We ran PBE+U+D3(BJ) on a (100)-oriented surface of monoclinic copper indium fluoride (CuInF₄) (space group C2/m) (10.3 Å thick layer) and found that its computed band gap is 0.00 eV.

When ScGa2AlO6 (space group R3) is calculated with GGA-PBEsol, the computed band gap is 3.69 eV.

As measured, NiI2 (R-3m) has a band gap of 1.7 eV (charge-transfer gap). We ran rev-vdW-DF2 on CdCl2-type NiI2 (space group R-3m) (remark: not the ground state) and found that its computed band gap is 0.00 eV.

We ran PBE0@PBE on the (010) surface of Ga2AlP3 (space group Imm2) (11.7 Å film) and found that its computed band gap is 2.54 eV.

We ran HSE06@PBE on a (010)-oriented surface of orthorhombic Al₃P₂As (space group Imm2) (11.8 Å thick layer) and found that its computed band gap is 1.76 eV.

We ran r²SCAN on the (11-20) surface of Ge4Si3C (space group P3m1) (9.4 Å film) (remark: doubtful: the gap is so narrow that the bands may be crossed or inverted) and found that its computed band gap is 0.09 eV.

We ran r²SCAN on a sheet of PdPtSe2S2 and found that its computed band gap is 1.43 eV.

We ran HSE on monoclinic Cd₄SeSTe₂ (space group Pm) and found that its computed band gap is 1.03 eV.

When the (11-20) surface of MgZn2Te3 (space group P3m1) (4.4 Å film) is calculated with GGA-PBEsol, the computed band gap is 2.53 eV.

When a (010)-oriented surface of monoclinic zirconium titanium nitride (ZrTiN₂) (space group C2/m) (14.0 Å thick layer) is calculated with GGA-PBEsol, the computed band gap is 0.00 eV.

We ran HSE on monoclinic lanthanum aluminum tantalum oxide (LaAlTa₂O₈) (space group Cm) and found that its computed band gap is 4.76 eV.

When Sr2PbBaHF7 (space group Pm) is calculated with GGA-PBEsol, the computed band gap is 3.79 eV.

When the (110) surface of Sc2InN3 (space group I4/mmm) (9.2 Å film) is calculated with GGA-PBE, the computed band gap is 1.10 eV.

We ran PW91 on a (10-11)-oriented surface of hexagonal-diamond Ge (slab thickness 10.7 Å, H-passivated) and found that its computed band gap is 0.63 eV.

When rhombohedral Al₂PSb (space group R3m) is calculated with HSE03, the computed band gap is 0.93 eV.

When TlNaF2 (space group R-3m) is calculated with HSE06@PBE, the computed band gap is 3.29 eV.